Computed values

At the r2SCAN+rVV10 level, the reaction RuCp2 → Ru(C5H5)* + C5H5* (RuCp2 = bis(cyclopentadienyl)ruthenium) on a-HfO₂ (6.7 OH/nm²) (1.19 nm² periodic slab model) (remark: crowded by its periodic images; one patch of a glass that a learned potential made; the saddle covers only part of the step; the saddle may be that of another motion) shows a Bader net atomic charge of the reacting Hf at the saddle point of 2.68 e, a Bader net atomic charge of the reacting O at the saddle point of -1.23 e and a Bader net atomic charge of the reacting Ru at the saddle point of 0.82 e.